LDA gives a (010) slab of CaO2 (calcium dioxide) (#15) (slab thickness = 8.9 Å) an electron affinity of 1.68 eV. PBEsol predicts that a neutral O vacancy (4-fold site) in Cs2U2O7 (C2/m) (33-atom cell) has a mean outward shift of the defect site's first shell of neighbours of 0.207 Å and a largest shift of a host atom of 0.409 Å. LDA gives a neutral Si vacancy (VSi) (site 2 of 3) in Ca2TaPt3Si4 (#115) (40 atoms per supercell) a density of states within about 0.4 eV of the Fermi level of 0.474 states/eV per atom. r2SCAN predicts that a (100) slab of Ag5Cu2 (#12) (slab thickness = 4.7 Å) has a surface energy of 1.16 J/m². PBEsol+DMFT gives a (100) film of CrP2 (about 7 Å thick, with Mo for the outermost Cr) a largest lasting moment of a d shell in the paramagnet of 0.217 μB, a largest instantaneous moment of a d shell of 1.839 μB and a mass enhancement of the quasiparticles of 1.155. optB88-vdW predicts that Ba2CaF6 (#71) (remark: doubtful) has a hole mass (harmonic mean over directions) of 4.551 m_e. PBEsol gives Se substituting for S (site 4 of 5) in Ge4Sb4S5Te5 (P1) (1 in 10) (remark: doubtful: it includes the strain energy of another functional's geometry) a substitution energy of -0.05 eV. HSE06 predicts that Ru2IrO6 (#164) (remark: doubtful: it includes the strain energy of another functional's geometry) has a formation energy of -0.69 eV per atom. PBEsol gives Ta5MoPt10 (#71) a longitudinal speed of sound in a polycrystal of 4.712 km/s, a transverse speed of sound in a polycrystal of 2.449 km/s and an elastic Debye temperature of 326.9 K. PBEsol predicts that As substituting for P (next to 3 Cu and 6 Mn) in La2Cu9Mn3P7 (P-6) (1 in 14) (remark: not the ground state) has a substitution energy of 0.57 eV. HSEsol predicts that Ni6MnFe5 (#8) has a density of states within about 0.4 eV of the Fermi level of 0.338 states/eV per atom, a spin polarisation near the Fermi level of -32.60 % and a largest spin moment on one atom of 3.745 μB. HSE06 predicts that CoP2O7 (#5) has a largest spin moment on one atom of 3.374 μB. HSE06 gives Ga-site Ir (IrGa) (site 1 of 2) in 2H epsilon-gallium(II) selenide (substituted fraction x = 1/16) a computed gap between filled and empty levels of 0.000 eV. r2SCAN predicts that a (110) slab of Hf4Pd (#139) (slab thickness = 9.0 Å) has a computed band gap of 0.00 eV. MACE-MPA-0 (machine-learned potential) gives Mn2AlO6 (#162) a bulk modulus of 161 GPa. r2SCAN+SOC gives a neutral Sb vacancy (VSb) in Zr4Sb2AsP (#164) (32 atoms per supercell) a density of states within about 0.4 eV of the Fermi level of 0.392 states/eV per atom. PBEsol predicts that CuAl2O4 (copper(II) aluminate) (#141) has a density of states within about 0.4 eV of the Fermi level of 0.485 states/eV per atom, a spin polarisation near the Fermi level of -70.19 % and a largest spin moment on one atom of 0.632 μB. r2SCAN+SOC predicts that a neutral C vacancy (Vac_C) (next to 3 Ti and 3 V) in Ti4TaV3C4 (#160) (24 atoms per supercell) (remark: doubtful: the average over energy may be far from the value at the Fermi level itself, and can even change the other way) has a density of states within about 0.4 eV of the Fermi level of 0.802 states/eV per atom. PBEsol gives BaZrIr (#129) a density of states within about 0.4 eV of the Fermi level of 0.914 states/eV per atom. r2SCAN gives a neutral Sc vacancy (VSc) in ScPtAg (#129) (24-atom supercell, referenced to the pure elements) a formation energy of 3.91 eV. SOGGA predicts that NbAg2 (P6/mmm) has a volume of 16.4 Å³ per atom. HISS+SOC predicts that a (100) slab of In5AsSb4 (#82) (slab thickness = 5.1 Å) has an ionization energy of 4.78 eV. PBEsol predicts that Ge-site Ru (RuGe) in tetragonal germanium oxide (substituted fraction x = 1/8) (remark: doubtful: two programs disagree under PBEsol) has a largest spin moment on one atom of 1.144 μB. r2SCAN+rVV10 predicts that a (100) slab of La4Cu2O (#139) (slab thickness = 4.9 Å) has a work function of 2.63 eV.